Computed values

## low quartz (SiO2), F_i-P_Si pair, charge +1, spin 1/2, about C1 symmetry, nucleus: Si with 4 O at 1.62 to 1.88 Å and 1 F at 1.64 Å, 1.88 Å from the atom with the most spin
DD-PBE0 on HSE06 geometries results
remark: HSE06, which gave the structure, may spread the hole too far; the isotropic part lacks core polarization
²⁹Si isotropic hf coupling (Axx + Ayy + Azz)/3: 13.9 MHz
anisotropic HF interaction constant b for ²⁹Si (defined by A∥ = a + 2b): -0.47 MHz

## free-standing HfO2 slab (parent phase: monoclinic P21/c, orientation: (001), cation layers: 6), 2 H2O adsorbed on each surface per 26 Å² cell
one-shot HSE06 on r2SCAN+rVV10 orbitals and geometries results
remark: the same calculation in r2SCAN+rVV10 missed its lab check
specific surface energy (mean of both faces, relative to the crystal and free H2O at 0 K): 0.04 J/m^2
mean H2O uptake energy per molecule, relative to the adsorbate-free film (negative if downhill): -1.299 eV

## diamond (C), Be_C defect, overall spin moment 3 μB when the defect charge is +1, 2 μB when it is 0
HISS results
remark: the spin is unsure; such values missed their lab check
Eem for electron capture at q = +1 (vertical, if radiative): 5.42 eV
Franck-Condon photoionization energy for hole release from charge +1: 0.60 eV

## threefold-coordinated Si atom bonded to two Si and one O, close to the SiO2/Si(001) interface, 1.2 Å into the Si from interface 1, total charge 0, reaction: Si-H + H2O → Si-OH + H2
r2SCAN+rVV10 results
remark: one path at one site in one model; not checked against measurements
forward activation energy: 1.29 eV

## silicon oxidation by aqueous HOCl in the cluster approximation (Si-Si bond of SiH(SiH3)2-SiH3), 3 extra explicit waters, c(etchant) = 1 mol/L, oxidation in one step
DLPNO-CCSD(T)/CBS//B3LYP-D4 plus ωB97M-V/SMD solvation results
remark: this method missed its lab check; the change with temperature is unreliable
log10 of the per-bond transition state theory rate in s⁻¹ at 80 °C in 1 M etchant: -5.3

## isolated Cd adatom on free-standing graphene containing a Stone-Wales defect, adsorption geometry, 72-atom sheet under periodic boundary conditions
r2SCAN+rVV10 results
remark: the atom heals the defect
E_vac − EF on the atom's side: 4.39 eV

## VSi2 (P6_222, no. 180), (10-10) slab, outer planes as cut: Si2/V/Si2/Si at depths of 0.0/0.6/1.3/1.9 Å
RPBE//rev-vdW-DF2 results
remark: not checked against measurements
work function Φ: 4.64 eV
expt.: VSi2 (P6222): work function = 3.2 eV (298 K)

## Fe on free-standing divacancy graphene
HSE06+rVV10 on r2SCAN+rVV10 geometries results
remark: the same calculation in r2SCAN+rVV10 missed its lab check
E_ads at the most favorable site, referenced to the isolated atom, positive for binding: 5.40 eV
energy change from an adatom on the pristine sheet to the most stable site: -5.26 eV

## gaseous ClF4⁻, singlet, anion of: chlorine tetrafluoride
ωB97X-D3(BJ) results
centre-to-ligand Cl–F distance: 1.791 Å
smallest angle subtended at chlorine by two bonded fluorine atoms: 90 °
maximum bond angle θ(F-Cl-F): 180 °

## H-covered AlN(0001)-2×2 with N adatoms, reaction H* + H* → H2(g) (recombinative desorption) at an adatom and the nearest rest atom (N-H and Al-H), 1.00 nm² cell
r2SCAN+rVV10 results
zero-point correction to the activation barrier: -0.13 eV
zero-point correction to the reaction energy (to the separated products): -0.20 eV

## polar orthorhombic (Pca21) Hf0.5Zr0.5O2 with C on 12.5% of the cation sites, stress-free, one quasi-random Hf14Zr14C4O64 cell, single domain, axis 1 the long one and 3 along the polarization as counted from fluorite
HSE06 results
remark: not checked against measurements
second-order elastic constant C44: 57 GPa
second-order elastic constant C55: 57 GPa
second-order elastic constant C66: 71 GPa

## Ru(0001)-(2×2) with 0.25 ML of O in hcp sites, C atom (bonded to H and 2 C) of intact adsorbed acetylacetone (enol), areal coverage of 0.99 per square nanometer
PBEsol ΔSCF on r2SCAN+rVV10 geometries results
remark: its lab check passed, but had no case like this
C 1s BE (vs. EF, one-point calibration to experiment): 284.33 eV

## Sn on the Al site at the 180° domain boundary on the (11-20) plane in wurtzite AlN, armchair inversion domain boundary, defect charge state +1, one defect per 107 Å² of wall area, wall kept planar as it moves
LDA on r2SCAN+rVV10 geometries results
remark: not checked against measurements
pristine-wall migration barrier for the same area of wall: 1.946 eV

## TiO2 with a rutile-type crystal structure, (110) film strained 25% of the way to the lattice of RuO2, space group Cmm2, the ideal rutile cell's axes a ≤ b
PBEsol results
remark: not checked against measurements; functionals disagree on whether it's polar; the cell is polar, so this may be a frozen ferroelectric's response; its symmetry isn't settled; undoped rutile TiO2 comes out much too soft
ionic dipole moment per unit volume from formal charges: 12.6 μC/cm²

## the gas-phase dissociation Zr(NMe2)⁻ → Zr + NMe2⁻
ωB97M-V//ωB97X-D3(BJ) results
remark: not checked against measurements; an atom's spin-orbit lowering may be too small
dissociation energy at 0 K: 3.38 eV

## rock-salt TaC (Fm-3m, no. 225), Y_Ta defect
RPBE results
remark: not checked against measurements
trace of the relaxation volume tensor: 6.8 Å3
biaxial strain coefficient of the formation energy, (001) plane, tensile strain positive: -216 meV/%
dE_f/dε (uniaxial stress ∥ [100], tensile ε > 0): -92 meV/%

## intermediate in the aqueous cleavage of the Si-Si bond of Si(OH)3-SiH3 (a cluster model of silicon) by HF2⁻, no further explicit waters, etchant at 1 mol/L, associative path; at this point: adduct
B3LYP-D4/C-PCM results
Si–Si distance to the leaving group: 2.356 Å
new Si–F bond length: 1.776 Å
angle between the newly formed bond and the leaving-group bond: 87 °

## face-centered cubic Li
LAK results
remark: not checked against measurements
resistivity–mean free path product, constant-λ approximation: 9.64 ×10⁻¹⁶ Ω m²

## gas-phase reaction SiCl2(SMe2) → SiCl2 + Me2S
a collision-limit estimate on r2SCAN-D4//PBE0-D3(BJ) results
remark: not checked against measurements
upper limit of log10 k∞ (k∞ in s⁻¹) at 200 °C: 8.8
upper limit of log10 k∞ (k∞ in s⁻¹) at 300 °C: 10.3
upper limit of log10 k∞ (k∞ in s⁻¹) at 400 °C: 11.4

## NEt3 adsorbed on hydroxylated anatase TiO2(001), with 4.7 terminal OH per nm², non-dissociative adsorption, θ = 0.78 nm⁻²
r2SCAN+rVV10 results
remark: the real surface's reconstruction is left out; at best metastable, as a reacted form is lower in r2SCAN+rVV10
Bader charge on the adsorbate (net, positive for electron loss): 0.13 e
vacuum level shift upon adsorption: -0.64 eV

## C6H6 adsorbed on W(110)
RPBE//rev-vdW-DF2 results
remark: the same calculation in rev-vdW-DF2 missed its lab check on binding energies
harmonic ΔG_ads at 200 °C, 10 Pa: 0.21 eV
harmonic ΔG_ads at 300 °C, 10 Pa: 0.47 eV
harmonic ΔG_ads at 400 °C, 10 Pa: 0.72 eV

## an O vacancy near the interface of HfO2/SiO2 on Si(001), 0.7 Å into the amorphous SiO2 from interface 1, the upper (001) face of Si against SiO2, total charge 0, reaction: Si-Si + HF → Si-F + H-Si
HISS + transition-state theory with a kT/h prefactor results
remark: one path at one site in one model; an end point may not be fully relaxed; the path dips below its start; the reactants have a lower arrangement; not checked against measurements
log10(kf/s⁻¹) with zero-point energy correction at 125 °C: -1.4
log10(kf/s⁻¹) with zero-point energy correction at 400 °C: 4.7

## reaction cyclo[CH(SiCl)CHCHCHCH]* → (Cp)* + SiCl* on Ni/Si-terminated NiSi(010) (axes b < a < c)
harmonic transition-state theory on rev-vdW-DF2 results
remark: this method missed its lab check on barriers
log10 of the rate constant of the forward reaction in s⁻¹ at 200 °C: 7.0
log10 of the rate constant of the forward reaction in s⁻¹ at 300 °C: 8.1
log10 of the rate constant of the forward reaction in s⁻¹ at 400 °C: 9.0
log10 of the site-normalized backward rate constant in s⁻¹ at unit coverages, 300 °C: 5.3

## the aqueous cleavage of the Ge-O bond of Ge(OH)3-OSi(OH)3 (a cluster model of SiGe's oxide) by acid hydrolysis with H3O⁺, 3 further explicit waters, etchant at 1 mol/L, associative path
ωB97M-V/SMD//B3LYP-D4 results
remark: this method missed its lab check; probably too high, as the hydronium must stay beside the bond
reactant complex (RC) electronic energy relative to infinitely separated reactants: -58.7 kJ/mol
Eel(TS1, Ge-O formation) − Eel(separated reactants): -37.1 kJ/mol
electronic energy ΔE of the first intermediate (an adduct) with the separated reactants as zero: -44.8 kJ/mol
electronic energy of the second transition state (hydrogen transfer) with respect to the isolated reactants: -14.4 kJ/mol
electronic energy of the addition intermediate Int2 relative to the separated-reactant asymptote: -20.6 kJ/mol
electronic energy change from the separated reactants to the third transition state, in which the Ge–O bond is cleaved and H is transferred: -15.7 kJ/mol

## bare W(110) versus β-Si3N4(0001) with 6.0 OH and 6.0 NH per nm², initial uptake of tetrakis(dimethylamido)hafnium after the inhibitor bis(dimethylamino)dimethylsilane (100 Pa; a full layer wherever it stays), P_prec = 10 Pa
transition-state theory on optB88-vdW//r2SCAN+rVV10 (no better than guessing on published processes) results
remark: r2SCAN+rVV10 missed its lab check on sticking probabilities; first steps on ideal surfaces, not a film's selectivity; the slab has a lower form; this approach missed its lab check on selectivity; uptake on W(110) may be too high; uptake on hydroxylated Si3N4 is rough
log₁₀ of the uptake selectivity ratio, W(110) over hydroxylated Si3N4, at 150 °C: 6.5
log₁₀ of the uptake selectivity ratio, W(110) over hydroxylated Si3N4, at 250 °C: 4.5
log₁₀ of the uptake selectivity ratio, W(110) over hydroxylated Si3N4, at 350 °C: 3.2

## the gas-phase dissociative ionization e⁻ + SiBr3I → SiBr3 + I⁺ + 2 e⁻
PBE0-D3(BJ)//ωB97X-D3(BJ) results
remark: not checked against measurements
thermodynamic threshold energy at 0 K: 13.28 eV

## amorphous In-Ga-O with In:Ga = 3:1, O atom (bonded to 2 In and 1 Ga; 3.89 Å from the defect) at an O vacancy holding two H (charge +2; as one H on metal and a hydroxyl; the missing O was bonded to 2 In and 2 Ga; nearest metals Ga at 2.0 Å, In at 2.2 Å, Ga at 2.2 Å, In at 2.7 Å and Ga at 3.4 Å)
r2SCAN results
remark: not checked against measurements; a learned potential made the glass; without the cell's charged background, about 0.2 eV higher per unit of positive charge; with the core hole its sign may differ
initial-state O 1s core-level binding energy shift relative to the O average in the defect-free film: 0.06 eV
initial-state oxygen 1s core-electron binding energy minus that of the same atom without the defect: 0.05 eV

## gas-phase reaction Mn(acac)2 + H2O → Mn(OH)(acac) + Hacac, acac: acetylacetonato
PBE0-D3(BJ) results
remark: not checked against measurements
heat of reaction at 298 K (ΔH, negative if exothermic): 102.2 kJ/mol
ΔS_rxn at 298 K and 1 bar: 57 J/(mol K)

## reaction Cu(hfac)(vtms)(g) + 3 Al(CH3CH(CH2)CH3)3(g) → CuAl2(s) + Al(CH3CH(CH2)CH3)2(hfac)(g) + vtms(g) + 7/2 CH3CH(CH3)CH3(g) + 7/2 CH3C(CH2)CH3(g), hfac: hexafluoroacetylacetonate, vtms: vinyltrimethylsilane, SiC5H12
RPBE//rev-vdW-DF2 results
remark: this method missed its lab check, putting depositions too far uphill
ΔE_elec of reaction: -3.47 eV
ΔrG at 200 °C, pi = 1 bar for every gas: -7.23 eV
ΔrG at 300 °C, pi = 1 bar for every gas: -7.97 eV
ΔrG at 400 °C, pi = 1 bar for every gas: -8.69 eV

## peroxide O-O dimer (self-trapped holes, defect charge +2) in amorphous Ga-Zn-O (1:2 Ga:Zn), localized within a few Å of a VBM O site, initial d(O–Zn) = 1.89, 1.94, 1.96, 1.97 Å
HISS results
remark: a learned potential made the glass; not checked against measurements, and a related check on crystals missed; one site in one model
(+2/0) thermodynamic transition level below the conduction band edge: 2.90 eV
(+2/0) thermodynamic transition level above the valence band edge: 0.76 eV

## Al2O3-on-SiO2 dielectric stack on the (001) surface of silicon, Si atom (bonded to 1 O at 1.66 Å and 3 Si at 2.33 to 2.45 Å; 0.6 Å into the Si from the Si/SiO2 interface at the channel's upper face) in a stack
HSE06 ΔSCF results
remark: atoms' shifts narrowly missed their lab check; one small model of the interface; the frozen core made Si's shifts 12% too large in test molecules
silicon 2p binding energy minus its average over the interior of the Si layer: 1.03 eV

## molybdenite (MoS2) (P6_3/mmc, no. 194), Ba_Mo defect
r2SCAN+rVV10 results
remark: this charge state isn't settled
nearest-neighbour Ba–S distance, charge state 0: 2.65 Å
off-center displacement of Ba (charge state 0): 0.87 Å
nearest-neighbour Ba–S distance, charge state -1: 2.66 Å
off-center displacement of Ba (charge state -1): 0.71 Å
nearest-neighbour Ba–S distance, charge state -3: 2.76 Å
off-center displacement of Ba (charge state -3): 0.06 Å